Simulation summary

1. CsC₆ [P6₃/mmc]: DFT-r2SCAN maximum ρλ over the transport axes 48.7 ×10⁻¹⁶ Ω m²
2. ScZrZnIn [Pmmm]: DFT-r2SCAN logarithmic volume derivative of the magnetic moment 0.45, K 87.3 GPa
3. Ag₆ScCa [C2/m]: DFT-r2SCAN mean atomic volume 19.1 Å3/atom
4. PtCaBa₃ [Pm3̄m]: DFT-r2SCAN Ba 5d partial density of states at the Fermi level per eV per Ba atom 0.62, Ca 3d partial density of states at the Fermi level per eV per Ca atom 0.52, Pt 5d partial density of states at the Fermi level per eV per Pt atom 0.043
5. CrHfF6 [I4/mmm]: r2SCAN+U (remark: Some of its fitted couplings may be false, so none of these values can be relied on) mean local plus induced spin moment per Cr atom 4 μB
6. HT-PtTiGe [Pnma]: DFT-r2SCAN ε2^inter(3 eV) 14, ε2^inter(5 eV) 11
7. Rh3Pt2Cu [C2/m]: DFT-r2SCAN maximum ρλ over the transport axes 10.0 ×10⁻¹⁶ Ω m², charge-current spin polarization Pj 6 %
8. BaAl₂O₇B₂ [R32]: DFT-r2SCAN average Ba Bader charge 1.68 e, average Al Bader charge 2.59 e, average B Bader charge 2.43 e, average O Bader charge -1.67 e